DFT results

a mean-field microkinetic model on RPBE//rev-vdW-DF2 (worse than guessing on published processes) run on thermal ALD of Ru on Ru(0001) from [RuCl2(CO)3]2, then NH3, doses: 10 Pa for 2 s then 100 Pa for 10 s, with 5 s purges (remark: this model missed its lab check; depends on steps whose barriers are unknown; the model has no sink for the precursor's carbon, so any that stays limits growth; no growth of Ru; that may be false, as this functional puts deposition too far uphill; not yet steady) finished: net Ru growth per cycle (300 °C) = 0.050 atoms/nm²